Simulation summary

At the r2SCAN+rVV10 level, the reaction O-[C3H9Si]* + GaCl3 → O-GaCl2* + [C3H9Si]Cl at a full inhibitor layer of (dimethylamino)trimethylsilane (bound by SiMe3(NMe2) + H* → SiC3H9* + C2H7N; 2.8 per nm²), less one molecule per cell, on amorphous SiO2 with 4.1 OH per nm² (1.45 nm² cell) (remark: not checked against measurements; one patch of a glass that a learned potential made; the slab has a lower form) shows a transition-state energy (relative to the separated reactants) of 0.49 eV, an activation barrier (from the adsorbed state) of 1.58 eV, a reaction energy (from the separated reactants to the adsorbed products) of -0.37 eV and a reaction energy (from the separated reactants to the separated products) of -0.10 eV.
According to r2SCAN+rVV10, the reaction Ru(tmm)(CO)3 → Ru(tmm)(CO)2* + CO* (Ru(tmm)(CO)3 = tricarbonyl(trimethylenemethane)ruthenium) at a full inhibitor layer of butanethiol (bound by BuSH → C4H9S* + ½ H2; 6.1 per nm²) on clean W(110) (A = 1.48 nm² per cell) (remark: not checked against measurements; the inhibitors move aside, over an unknown barrier; the top may be a constrained point on the way into the layer) has a transition-state energy (relative to the separated reactants) of 5.68 eV and a shift of the transition-state energy by the inhibitor (inhibited less uninhibited surface, each at its best site) of 11.41 eV.